DFT results

[GGA-PBEsol] InPbSb2 in R-3m, rhombohedral: calculated band-gap energy = 0.00 eV
[HSE] Mo2Ta2W3 in R-3m, rhombohedral: calculated band-gap energy = 0.00 eV
[r²SCAN] ordered GeSe0.25Te0.75 in Cmmm, orthorhombic (remark: doubtful: the gap is so narrow that the bands may be crossed or inverted): calculated band-gap energy = 0.08 eV
[HSE12s] ordered Mg0.5Zn0.5O in I41/amd, tetragonal, -2.4% uniaxial deformation along [001], cell otherwise fixed: calculated band-gap energy = 4.47 eV [measured: Mg0.5Zn0.5O (alloy): band gap 4.5 eV (film, metastable solid solution)]
[optB88-vdW] SrCaRu2Si2 in P4mm: calculated band-gap energy = 0.00 eV
[r2SCAN+D3(BJ)] alpha-oxygen (O): calculated band-gap energy = 2.61 eV
[GGA-PBEsol] Cd3SeTe2 in P3m1, trigonal: calculated band-gap energy = 0.24 eV
[vdW-DF3-opt2] ordered In0.5Ga0.5S0.5Se0.5 in P63mc, hexagonal: calculated band-gap energy = 0.44 eV
[AM05] cubic BAs in F-43m: calculated band-gap energy = 1.12 eV [measured: band gap 1.82 eV (zincblende)]
[GGA-PBEsol] LaMnGa in P4/nmm (remark: not the ground state): calculated band-gap energy = 0.00 eV
[HSE] Cu2CdSnTe4 in I-42m: calculated band-gap energy = 0.65 eV
[HSE] GaMnTi in I4mm, tetragonal, lattice parameters set to VMnGa values (remark: doubtful: the gap is so narrow that the bands may be crossed or inverted): calculated band-gap energy = 0.09 eV
[r²SCAN] indium phosphide (InP) in P42/mnm, tetragonal: calculated band-gap energy = 1.18 eV [measured: InP (sphalerite, F-43m): band gap 1.35 eV (at Γ)]
[HSE] Ge2N2O in Cmc21, orthorhombic, under uniaxial strain of +1% in the [010] direction: calculated band-gap energy = 4.43 eV
[PBE0] CaClI in C2/m, at 0.5 GPa: calculated band-gap energy = 6.24 eV
[HSE] AlRbSe2 in R-3m, rhombohedral: calculated band-gap energy = 2.67 eV
[HSE] ordered Rb0.75Na0.25I in Cmmm, orthorhombic: calculated band-gap energy = 4.62 eV
[SCAN] Fr2I6KY in Fm-3m, cubic: calculated band-gap energy = 3.74 eV
[HSE06@PBE] RbTlO2 in R-3m: calculated band-gap energy = 2.04 eV
[HSE] Sc2C in R-3m, on the lattice of Y2C: calculated band-gap energy = 0.00 eV
[HSE] Al2CaSiSn in P3m1, trigonal, lattice parameters set to SrAl2SiSn values: calculated band-gap energy = 0.00 eV
[LDA (VWN)] strontium iodide (SrI2) in R-3m, rhombohedral: calculated band-gap energy = 3.46 eV
[HSE] Ca2MnI6 in P-31m: calculated band-gap energy = 4.06 eV
[LDA (VWN)] LaSbTeY in R3m, rhombohedral: calculated band-gap energy = 0.00 eV